Calculated properties

Task: estimate the DFT-r2SCAN result for NiAl2 (P-62m).
Answer: shear modulus μ 58.9 GPa and Young's modulus 155 GPa

Q: What does r2SCAN+U give for Fe2CrTcO6 (P1)?
A: The enthalpy of formation is -1.81 eV/atom.

Task: estimate the r2SCAN+rVV10 result for tin tetrachloride (SnCl4) (P2_1/c).
Answer: average volume per atom 29.8 Å^3/atom

Q: What does DFT-r2SCAN give for BaMn3CuP3 (Cmmm)?
A: The enthalpy of formation is -0.77 eV/atom.